HfZrO4 (Pc), Al on Hf's site next to Ta on Hf's site, an ordered alloy / DFT-HSE06 (remark: the host may rearrange around Al_Hf–Ta_Hf(+2); the host may rearrange around Al_Hf(+1)) / association energy for (Al_Hf-Ta_Hf) (q = +2) from Al_Hf (q = +1) + Ta_Hf (q = +1) (positive means attraction): 0.14 eV